DFT results

Compound & Symmetry & System & Method & Remark & Surface energy [J/m2] \\
\hline
copper indium sulfide Cu2InS3 & Fdd2 & (111) surface & r²SCAN & - & 0.52 \\
1T-MoS2(01-11) surface & - & - & rev-vdW-DF2 & perhaps lowered by a distortion & 0.35 \\
lanthanum nickel boride LaNi4B & P6/mmm & (11-23) surface, spin polarisation off & r²SCAN+rVV10 & - & 2.05 \\
Ga16Ge7SiS8(101) surface & I-4 & - & r²SCAN & may be polar & 0.82 \\
Ta5Mo4Co intermetallic & P4/mmm & (001) surface & r²SCAN & - & 2.89 \\
BiAs & R3m & (01-15) surface & r²SCAN+D4 & - & 0.48 \\
Pt2Sn3 intermetallic & P63/mmc & (10-10) surface & r²SCAN+rVV10 & - & 1.03 \\
sodium gallium arsenide Na6GaAs3 & P21/c & (10-2) surface & r²SCAN+rVV10 & - & 0.45 \\
NdIr3 intermetallic & R-3m & (01-12) surface & r²SCAN & - & 2.03 \\
molybdenum iridium boride Mo2IrB2 & Pnnm & (110) surface & r²SCAN & - & 3.02 \\
AsTeSe4(201) surface & C2/m & - & r²SCAN+D3 & - & 0.27 \\
Hg2Sb2O7(111) surface & Fd-3m & - & GGA-PBEsol & - & 1.19 \\
Mn3Co8Si5 & Pm-3m & (221) surface & r²SCAN & - & 2.58 \\
niobium beryllium silicide Nb48BeSi15 & P1 & (1-10) surface & r²SCAN & - & 2.21 \\
tetragonal Mo2B(310) surface & I4/mcm & - & r²SCAN & - & 3.34 \\
brownmillerite Sr2In2O5(010) surface & Ima2 & - & r²SCAN+rVV10 & may be polar & 1.80 \\
Th4Ge3N2 & C2/m & (20-3) surface & r²SCAN+rVV10 & - & 1.14 \\
Mg15Cd8ZnTe8Se16 & P1 & (13-1) surface & r²SCAN & - & 0.38 \\
titanium tin carbide Ti4SnC3 & P63/mmc & (0001) surface & r²SCAN & - & 1.98 \\
Ba2Mg7 intermetallic & R-3m & (0001) surface & r²SCAN & - & 0.57 \\
K3Pt4In4 intermetallic & I-43m & (110) surface & r²SCAN & perhaps lowered by a distortion & 0.64 \\
scandium hafnium oxide Sc4Hf3O12 & P-1 & (01-1) surface & r²SCAN & - & 1.21 \\
Ba3Rh(CN)3(12-30) surface & P63/m & - & r²SCAN & - & 0.53 \\
rubidium zinc tin sulfide Rb2ZnSnS4 & I-4 & (130) surface & r²SCAN & - & 0.39 \\
Pr12Si5Se28(001) surface & P1 & - & r²SCAN+rVV10 & - & 0.67 \\
potassium manganese oxide K2MnO4 & Pnma & (011) surface & r²SCAN & - & 0.34 \\
cobalt indium germanide Co4InGe6 & I-42m & (001) surface, spin polarisation off & r²SCAN & - & 1.02 \\
Ba2PbGeO5(001) surface & P21 & - & r²SCAN & - & 0.42 \\
MgZnSn intermetallic & F-43m & (110) surface & r²SCAN & - & 0.78 \\
Ag2ZnGeTe4 & I-4 & (123) surface & r²SCAN+rVV10 & may be polar & 0.49 \\
ThSi & Pnma & (211) surface & r²SCAN & - & 1.26 \\
ZrNbTc2 & Fm-3m & (211) surface & r²SCAN & - & 2.80 \\